[r²SCAN+SOC] La₂Au₂Ga intermetallic in P4/mbm, (100) face, 3.9-Å-thick slab (remark: doubtful: it includes the strain energy of another functional's geometry): specific surface energy = 1.08 J m⁻²
[MACE-MPA-0 (machine-learned potential)] Sc4RhInGa2 in R-3m, (11-20) surface, 9.5 Å film: specific surface energy = 0.99 J m⁻²
[r2SCAN meta-GGA] V₅Pt₄Ni intermetallic in P4/mmm, (101) face, 7.9-Å-thick slab: specific surface energy = 2.71 J m⁻²
[PBEsol+D3(BJ)] CuZnTe2 in P3m1, (11-20) surface, 4.1 Å film (remark: doubtful: it includes the strain energy of another functional's geometry): specific surface energy = 0.62 J m⁻²
[DFT (PBEsol)] ordered In₀.₂Ga₀.₆Al₀.₂Sb in Cm, (010) face, 6.6-Å-thick slab: specific surface energy = 0.57 J m⁻²
[HSE06 hybrid DFT] BaRh₂Sn intermetallic in P6₃/mmc, (10-10) face, 3.9-Å-thick slab (remark: doubtful: it includes the strain energy of another functional's geometry): specific surface energy = 1.19 J m⁻²
[PET-OMat-S (machine-learned potential)] SrBe₂N₂ (strontium beryllium nitride) in I4/mcm, (100) face, 5.6-Å-thick slab: specific surface energy = 1.85 J m⁻²
[r²SCAN+D4] AuCu₄ intermetallic in Immm, (010) face, 3.5-Å-thick slab: specific surface energy = 1.82 J m⁻²; vs measured: Cu0.8Au0.2 (alloy): mean surface energy 1.16 J/m² (1123 K)